We ran r2SCAN+rVV10 shifted to the HSE06 gap on Rb2HfSeS2 [Cmcm] and found that its static refractive index n(0) is 2.12, its high-frequency dielectric constant is 4.47, its refractive index n (λ = 589 nm) is 2.25, its long-wavelength Δn is 0.133, its 589 nm birefringence is 0.229 and its energy at which direct absorption first reaches 1 per micrometre is 2.74 eV. When La6PtN4 [Cmcm] is calculated with r²SCAN, the La 5d electron count per atom (filled states) is 1.7, the EF-referenced center of mass of the occupied La 5d partial DOS is -2.37 eV, the La 4f electron count per atom (filled states) is 0.2, the EF-referenced center of mass of the occupied La 4f partial DOS is -2.33 eV, the Pt 5d electron count per atom (filled states) is 8.9 and the EF-referenced center of mass of the occupied Pt 5d partial DOS is -3.48 eV. We ran r2SCAN+rVV10 on Br2Cl4In2Zr [C2/m] and found that its formation energy per atom is -1.54 eV/atom. We ran r²SCAN on IrPd2Sc4Sn [R-3m] and found that its wavelength of the dip in R(λ) is 490 nm and its R at the reflectance dip is 35 %. When O8SrTe3 [P42/m] is calculated with r²SCAN, the stiffness coefficient c11 is 133 GPa, the stiffness coefficient c12 is 79.2 GPa, the stiffness coefficient c13 is 37.0 GPa, the stiffness coefficient c33 is 341 GPa, the stiffness coefficient c44 is 6.8 GPa and the stiffness coefficient c66 is 65.0 GPa. When O8SnW2 [P2/c] is calculated with r²SCAN, the volume is 12.3 Å^3/atom. We ran r²SCAN on InKO8W2 [P-3m1] and found that its shortest W–O bond length is 1.74 Å, its shortest In–O bond length is 2.13 Å and its shortest K–O bond length is 2.84 Å. We ran r2SCAN+rVV10 on Cu3Pt3Te8 [R-3m] and found that its small-sphere absorption in water over the 400–700 nm range is 19 μm²/μm³ and its small-sphere absorption in water over the 700–1350 nm range is 5.6 μm²/μm³. We ran r2SCAN+U+rVV10 on Br5ClK2Mo [C2] and found that its formation energy per atom is -1.34 eV/atom. We ran r2SCAN+rVV10 on Br2Cl4GdRb3 [C2] and found that its magnitude of e²qQ/h at the Br site is 46.2 MHz and its highest zero-field quadrupole resonance frequency of the Br nuclei is 23.8 MHz. We ran HSE on Cl6NaPuV [P-31c] and found that its largest absolute integrated magnetization in any Pu atomic sphere is 4.72 Bohr magnetons and its largest absolute integrated magnetization in any V atomic sphere is 2.49 Bohr magnetons. We ran r²SCAN on AlLa3Zn2 [P-3m1] and found that its density of states at the Fermi level is 1.06 per eV per atom. We ran r²SCAN on Cr2Ir5Mo [Fmm2] and found that its density of states at the Fermi level is 0.54 per eV per atom. When BrI2LiNa2 [Cmc21] is calculated with r2SCAN+rVV10, the hole effective mass along c is 1.6 m₀, the hole effective mass along the b axis is 1.6 m₀ and the effective mass of holes in the a direction is 2.5 m₀. When Rh4Sn3Sr2Zn [P-4m2] is calculated with r²SCAN, the strontium electric field gradient (Vzz) is -0.77 ×10²¹ V/m², the EFG asymmetry parameter η at the Sr site is 0.50, the magnitude of e²qQ/h at the Sr site is 5.69 MHz, the highest zero-field quadrupole resonance frequency of the Sr nuclei is 0.930 MHz, the zinc electric field gradient (Vzz) is 2.06 ×10²¹ V/m² and the EFG asymmetry parameter η at the Zn site is 0.00. We ran r²SCAN on gallosilicate sodalite ClGa3Na4O12Si3 and found that its volume is 15.5 Å^3/atom. When RaSrPb2O6 [Pmc21] is calculated with r2SCAN shifted to the HSE06 gap, the theoretical blueshift of the absorption onset from the bandgap is 0.39 eV, the energy at which direct absorption first reaches 10 per micrometre is 1.68 eV, the coefficient of direct absorption for 589 nm light is 15 per μm and the ideal solar cell efficiency for a 0.5 μm thick absorber with direct absorption only is 22.2 %. We ran r2SCAN+rVV10 on BaPtSb [P63/mmc] and found that its Drude plasma frequency is 4.30 eV, its rms Fermi velocity ⟨v_F²⟩^(1/2) is 4.60 ×10⁵ m/s, its bulk resistivity × electron mean free path is 16.2 ×10⁻¹⁶ Ω m², its minimum unscreened plasma frequency is 1.18 eV, its highest plasma frequency ωp in any direction is 5.20 eV and its ρ × λ (best axis) is 11.4 ×10⁻¹⁶ Ω m². When NiPd4Al5 [P4/mmm] is calculated with r²SCAN, the L* is 69, the a* value is 27, the colour coordinate b* is 11 and the chroma C* is 29. We ran r²SCAN on Ni4Si [I4/m] (remark: metallic, and in good metals electrons carry most of the heat) and found that its bulk-to-shear modulus ratio is 3.36, its longitudinal wave velocity is 6.30 km s⁻¹, its transverse speed of sound is 2.91 km s⁻¹, its vm is 3.27 km s⁻¹, its Debye temperature θD is 446 K and its theoretical minimum κL is 1.4 W/m·K. We ran r²SCAN on Pd5Pt6Rh [Immm] and found that its mean Bader charge on rhodium atoms is 0.30 e, its mean Bader charge on palladium atoms is 0.13 e and its mean Bader charge on platinum atoms is -0.16 e. We ran r2SCAN+rVV10 on Ba2Bi3MgPd4 [P-4m2] and found that its Ba 5d projected DOS at the Fermi level (states/eV per Ba atom) is 0.53, its Pd 4d projected DOS at the Fermi level (states/eV per Pd atom) is 0.31, its Bi 6s projected DOS at the Fermi level (states/eV per Bi atom) is 0.035 and its Bi 6p projected DOS at the Fermi level (states/eV per Bi atom) is 0.61. When PbGaO(BO3) [Pnma] is calculated with r²SCAN, the Pb 6s electron count per atom (filled states) is 1.7, the centroid of the occupied Pb 6s PDOS (E_VBM = 0) is -5.33 eV, the Pb 6p electron count per atom (filled states) is 1.0, the centroid of the occupied Pb 6p PDOS (E_VBM = 0) is -2.55 eV, the Ga 4s electron count per atom (filled states) is 0.5 and the centroid of the occupied Ga 4s PDOS (E_VBM = 0) is -6.13 eV. When PbErInCl6 [P-31c] is calculated with HSE (remark: 4f levels left out), the theoretical Eg is 4.31 eV.